First-principles data

At the harmonic transition-state theory on r²SCAN+rVV10//rev-vdW-DF2 level, SiHI3* → SiI3* + H* on the Si-terminated Mo5Si3(110) surface (remark: the same calculation in rev-vdW-DF2 missed its lab check on barriers; it probably has a faster way to split; DFT didn't follow the whole path) shows a log10 of the forward rate constant in s⁻¹ (200 °C) of 8.2, a log10 of the forward rate constant in s⁻¹ (300 °C) of 8.9, a log10 of the forward rate constant in s⁻¹ (400 °C) of 9.5, a log10 of the backward rate constant in s⁻¹ (300 °C, per site at unit coverages) of -3.9 and a log10 of the reaction probability per collision from the gas (300 °C) of -1.0. According to r²SCAN+rVV10, a regular near-interface C-C bond in SiO2/polar-face 4H-SiC (model 4) (1.1 Å into the 4H-SiC from interface 1, the Si face, (0001), of 4H-SiC against SiO2, total charge 0, reaction: C-C + H2S → C-SH + H-C) (remark: one path at one site in one model; an end point may not be fully relaxed; the path dips below its end; not checked against measurements) has an energy of the final state relative to the neutral site alone and H2S in the gas of 2.46 eV. According to rev-vdW-DF2, CH3CH2CH at Al-terminated ZrAl3(110) (D0₂₃ phase) (remark: this method missed its lab check) has a formation energy (against CH4(g) and H2(g)) of 1.64 eV. According to r²SCAN+rVV10, the reaction I(g) → I(surface) on initially bare Ge(100), with buckled dimers (p(2×2)), after adsorbing 3.1 I per nm² (1.28 nm² cell) (remark: this method missed its lab check on metals) has a mean reaction energy (from zero up to this coverage) of -2.73 eV. At the DD-PBE0 on HSE06 geometries level, a nearest-neighbor F(O)–N(O) pair in monoclinic ZrO2 (P2_1/c) (charge +1, spin 1/2, on the O site with 3 Zr at a mean 2.09 Å and the O site with 3 Zr at a mean 2.09 Å, about C1 symmetry, nucleus: Zr with 6 O at 2.06 to 2.30 Å and 1 N at 2.15 Å, 2.15 Å from the atom with the most spin) (remark: this charge is never the stable one; the isotropic part lacks core polarization) shows an axial ⁹¹Zr hyperfine coupling b (A∥ = a + 2b) of -1.79 MHz. According to ωB97M-V//r²SCAN+rVV10, CO/β-Si3N4(10-10) (clean surface) (associative (non-dissociative) adsorption at 0.76 nm⁻²) (remark: not checked against measurements; a bond of the surface opens) has an adsorption energy (negative if bound) of -1.40 eV. At the HSE06-D3(BJ)//r²SCAN+rVV10 level, the reaction Ni(NMe2)* + Cl* + HNMe2(g) → Ni(NMe2)2* + HCl(g) at the added Ni atom (originally bonded to 4 Cl) on NiCl2(10-14) carrying one additional NiCl2 formula unit (in-plane supercell area: 1.44 nm2) (remark: not checked against measurements) shows a reaction energy of the ligand's uptake of 0.61 eV. According to HSE06 on r²SCAN+rVV10 geometries, Zn/W co-substituted wurtzite GaN with cation-site fractions of 6.25% Zn and 2.08% W (stress-free, one Ga44Zn3WN48 SQS, most favourable unconstrained ferroelectric reversal path identified in a cell of 48 f.u.) (remark: not checked against measurements) has a switching barrier of 100.1 meV per formula unit. At the DD-PBE0 on HSE06 geometries level, Si on Hf's site next to interstitial O in HfZrO4 (Pc) (polar orthorhombic phase, Hf and Zr in alternate (001) planes, charge -1, spin 1/2, about C1 symmetry, nucleus: Si with 6 O at 1.74 to 2.01 Å, part of the defect, 1.75 Å from the atom with the most spin) (remark: this charge is never the stable one; the isotropic part lacks core polarization) shows an isotropic ²⁹Si hyperfine coupling a of 18.1 MHz and an axial ²⁹Si hyperfine coupling b (A∥ = a + 2b) of -0.97 MHz. According to r2SCAN meta-GGA, a Ga(Pt) center in cubic Al2 Pt1 (Fm-3m) has a Bader charge of Ga of -2.69 e, a magnetic moment of Ga of 0 μB, a relaxation volume of 2.1 Å³ and a shortest Ga-Al distance of 2.61 Å. According to r²SCAN-D4/SMD//B3LYP-D4 with no outer waters, the aqueous conversion of [Ca(C6H4O2)(OH)(H2O)5]⁻ (distorted dodecahedral, singlet, ligand bound by 2 phenolic O) to [Ca(C6H4O2)(OH)(H2O)5]⁻ (pentagonal bipyramidal, singlet, ligand bound by 1 phenolic O) (ligand, in any protonation state: catecholate) (remark: not checked against measurements) has a standard Gibbs energy change at 25 °C of -1.9 kJ/mol. At the DD-PBE0 on HSE06 geometries level, a nearest-neighbor N(O)–Ti(Hf) pair in monoclinic HfO2 (charge +2, spin 1/2, on the O site with 3 Hf at a mean 2.08 Å, about C1 symmetry, nucleus: O with 1 Ti at 1.93 Å and 2 Hf at 2.13 to 2.20 Å, 2.46 Å from the atom with the most spin) shows an isotropic ¹⁷O hyperfine coupling a of -11.8 MHz, an axial ¹⁷O hyperfine coupling b (A∥ = a + 2b) of -9.51 MHz, a quadrupole coupling eQVzz/h of ¹⁷O of -1.88 MHz and a net spin on the atom (in its Voronoi cell) of 0.058 electrons.